First-principles data

* Si, complex of a gold substitutional and hydrogen in an interstitial position (Au_{Si}–Hᵢ), charge -1, spin 1/2, about C1 symmetry, nucleus: Si with 4 Si at 2.36 to 2.37 Å, 5.95 Å from the atom with the most spin: DD-PBE0 on HSE06 geometries local spin population from Voronoi analysis 0.039 electrons
* 4H-SiC, iron incorporated on the silicon sublattice (Fe_{Si}), 4H polytype, charge 0, spin 2, on the hexagonal site of Si, about Cs symmetry, nucleus: Si with 4 C at 1.88 to 1.90 Å, 3.07 Å from the atom with the most spin, mean of 2 alike: PBEsol on HSE06 geometries local spin population from Voronoi analysis 0.012 electrons
* alpha-quartz SiO₂ (P3₂21, trigonal), complex of magnesium incorporated on the silicon sublattice and nitrogen incorporated on the oxygen sublattice (Mg_{Si}–N_{O}), charge +1, spin 1, about C1 symmetry, nucleus: Si with 4 O at 1.59 to 1.83 Å, 2.92 Å from the atom with the most spin: DD-PBE0 on HSE06 geometries local spin population from Voronoi analysis 0.018 electrons
* sinoite (Si₂N₂O), complex of boron incorporated on the silicon sublattice and the nitrogen vacancy (B_{Si}–V_{N}), charge -1, spin 1/2, about C1 symmetry, nucleus: Si with 1 O at 1.62 Å and 3 N at 1.73 to 1.74 Å, 2.91 Å from the atom with the most spin: r2SCAN on HSE06 geometries (remark: this charge is never the stable one) local spin population from Voronoi analysis 0.009 electrons
* monoclinic HfO2 (P21/c), In on Hf's site, charge 0, spin 1/2, about C1 symmetry, nucleus: Hf with 7 O at 2.03 to 2.27 Å, 4.68 Å from the atom with the most spin: r2SCAN on HSE06 geometries (remark: a lower, rearranged state exists) local spin population from Voronoi analysis 0.002 electrons
* InGaZnO₄ (P2/m, monoclinic), selenium incorporated on the oxygen sublattice (Se_{O}), Ga and Zn ordered in rows, charge +3, spin 1/2, on the O site with 1 Ga and 3 In at a mean 2.15 Å, about C1 symmetry, nucleus: Se with 1 O at 1.84 Å, 2 In at 2.50 to 2.89 Å and 1 Ga at 2.63 Å, part of the defect and with the most spin: DD-PBE0 on HSE06 geometries (remark: this charge is never the stable one) local spin population from Voronoi analysis 0.461 electrons
* β-Si₃N₄, platinum in an interstitial position (Ptᵢ), charge -1, spin 1/2, about C3h symmetry, nucleus: Pt with 9 N at 2.55 to 2.93 Å and 3 Si at 2.58 Å, part of the defect and with the most spin: DD-PBE0 on HSE06 geometries (remark: this charge is never the stable one) local spin population from Voronoi analysis 0.370 electrons